First-principles data

clean W(110), surface W atom (bonded to 10 W, and to N of the adsorbate; 0.1 Å above the adsorbate-free surface's top heavy atom) beside intact adsorbed NH3, areal coverage of 0.88 per square nanometer by r2SCAN ΔSCF on r2SCAN+rVV10 geometries (remark: its lab check passed, but had no case like this) => W 4f7/2 core-level binding energy relative to EF (calibrated against one experimental peak) 31.34 eV, tungsten 4f7/2 core-electron binding energy shift (ΔCEBE) from the same level in the substrate -0.05 eV, W 4f7/2 BE shift from the substrate line (initial-state part only) 0.14 eV, final-state relaxation term in BE(W 4f7/2) − BE(substrate W 4f7/2) -0.19 eV